{"compound": "HfSiS4", "space_group": "I41/amd", "method": "PET-OMat-S (machine-learned potential)", "E_f [eV per atom]": -0.99}
{"compound": "cubic Na3TeO4Cl", "space_group": "P-43m, #215", "method": "HSE06", "E_f [eV per atom]": -1.45}
{"compound": "tetragonal Ag4TeSe5", "space_group": "I4/m, #87", "method": "PBEsol", "E_f [eV per atom]": -0.05}
{"compound": "tetragonal In2ZnTi2Zr", "space_group": "I4/mmm, #139", "method": "HSE06", "E_f [eV per atom]": -0.23}
{"compound": "trigonal Nb2SrCa3O9", "space_group": "P-3m1, #164", "method": "LDA", "E_f [eV per atom]": -3.32}
{"compound": "orthorhombic Pd2CaAs2P2", "space_group": "Immm, #71", "method": "HSE06", "E_f [eV per atom]": -0.55}
{"compound": "tetragonal SnZn2SiAs4", "space_group": "I-4, #82", "method": "PBEsol", "E_f [eV per atom]": -0.16}
{"compound": "BaSr3Li4Sb4", "space_group": "C2/m", "method": "r2SCAN+SOC", "remark": "doubtful: it includes the strain energy of another functional's geometry", "E_f [eV per atom]": -1.13}
{"compound": "trigonal Mo2AlInO8", "space_group": "P-3m1, #164", "method": "LDA", "remark": "doubtful: it includes the strain energy of another functional's geometry", "E_f [eV per atom]": -2.34}
{"compound": "triclinic K6B2AsP3", "space_group": "P1, #1", "method": "SevenNet-l3i5 (machine-learned potential)", "E_f [eV per atom]": -0.42}
{"compound": "tetragonal AgLiB2Se4", "space_group": "I-4, #82", "method": "r2SCAN", "E_f [eV per atom]": -0.40}
{"compound": "Sc3AsS2Se4", "space_group": "Cm", "method": "HSE06+D3(BJ)", "E_f [eV per atom]": -1.61}